Computed values

crystal, symmetry, case, theory, remark, result, measured
monoclinic Ga3P2As, "Cm, no. 8", Cm configuration, PET-OMat-S (machine-learned potential), -, atomic volume 22 Å³/atom, -
zinc-blende SiGe, -, shear strain of +5.4% between the [110] and [001] directions, TPSS, -, strain energy 13.68 meV atom⁻¹; tangential stress 3.712 GPa, -
hexagonal BaAu5, "P6/mmm, no. 191", -, revPBE, -, calculated band-gap energy 0.0 eV, "band gap 0 eV (a metal, no gap)"
monoclinic LiSbS2, "C2/c, no. 15", -, PBEsol, doubtful, mean nearest-neighbour distance 2.604 Å, -